Calculated properties

| crystal | symmetry | functional | result | experiment |
|---|---|---|---|---|
| Al7SbSi16O42(O2)3 | P1 | r2SCAN+rVV10 | mass per unit volume 2.95 g/cm3; energy above the convex hull of competing phases 87 meV/atom; E_coh 6.23 eV atom⁻¹ | - |
| Ba₂CuZn | Amm2 | r²SCAN | mass per unit volume 4.55 g/cm3; energy above the convex hull of competing phases 55 meV/atom; E_coh 2.43 eV atom⁻¹; total density of states (TDOS) at EF 0.81 per eV per atom | - |
| open-framework Si (Si24) | - | r²SCAN | mass per unit volume 2.15 g/cm3; energy above the convex hull of competing phases 110 meV/atom; E_coh 4.56 eV atom⁻¹ | density 2.163 g/cm³ (Si24); Si (diamond, Fd-3m): cohesive energy 4.64 eV per atom (0 K) |
| AlGeP | Imm2 | r2SCAN+rVV10 | mass per unit volume 3.40 g/cm3; energy above the convex hull of competing phases 121 meV/atom; E_coh 4.15 eV atom⁻¹ | - |